Calculated properties

- Si(001)-(2×1):H surface (termination intact outside the sites involved), band of the antisymmetric deformation of GeH3 bonded to Ge (2 modes per cell) at the reacting site after the step GeH4(g) → GeH3* + H* (at the two atoms of one dimer (bare Si and bare Ge)), A_cell = 2.4 nm²: PBEsol (remark: not checked against measurements; the product may have lower forms) infrared intensity per cell for polarization perpendicular to the surface 2.8 km/mol
- α-cristobalite SiO2(101) with 4.9 single silanols per nm², band of the symmetric Si-O stretch of O bonded to two Si (mixed with the motion of the slab's own bonds; skeletal bend at Si bonded to C and three O; one mode per cell) at the reacting site after the step O-H* + SiPh(OMe)3 → O-SiPh(OMe)2* + MeOH, 1.6 nm² cell: PBEsol (remark: not checked against measurements; the product may have lower forms; less sure, as it couples to atoms that were held) infrared intensity per cell for polarization perpendicular to the surface 1.8 km/mol
- β-Si3N4(0001) with 6.0 NH2 and 6.0 NH per nm², band of the symmetric C-H stretch of CH3 bonded to O (one mode per cell) at the reacting site after the step N-H* + Hf(MeCp)2Me(OMe) → N-Hf(MeCp)2(OMe)* + CH4, 1.5 nm² cell: PBEsol (remark: not checked against measurements; the product may have lower forms; rough, from few k-points) integrated IR absorption intensity per cell, summed over both in-plane polarisations 120 km/mol
- hydroxylated monoclinic HfO2(-111), with 2.3 terminal OH and 2.3 bridging OH per nm², band of the bend of OH bonded to two Hf (the highest in wavenumber of 5 such; 2 modes per cell) at the reacting site after the step (O)2HfCl2* + H2O → (O)2HfCl(OH)* + HCl (earlier: HfCl4 binds at O-H and loses Cl as HCl, then the grafted group loses Cl as HCl to another O-H), 1.3 nm² cell: PBEsol (remark: not checked against measurements; the product may have lower forms; rough, from few k-points) integrated IR absorption intensity per cell, summed over both in-plane polarisations 210 km/mol
- Ge(110) slab with H atoms on the remaining surface sites, band of the umbrella of SiH3 bonded to Si (one mode per cell) at the reacting site after the step Si2H6(g) → Si2H5* + H* (at two bonded surface atoms (bare Ge and bare Ge)), A_cell = 1.4 nm²: r2SCAN+rVV10 (remark: not checked against measurements; this method's intensities are noisy on Si and Ge, and weak ones by twofold or more; the product may have lower forms) infrared intensity per cell for polarization perpendicular to the surface 32 km/mol
- hydroxylated α-Al2O3(0001) surface with 15.3 bridging OH groups per nm², band of the O-H stretch of OH bonded to two Al (one mode per cell) at the reacting site after the step O-H* + O-MoF5* → (O)2MoF4* + HF (earlier: MoF6 binds at O-H and loses F as HF), A_cell = 1.4 nm²: PBEsol (remark: not checked against measurements; the product may have lower forms; rough, from few k-points) integrated IR absorption intensity per cell, summed over both in-plane polarisations 11 km/mol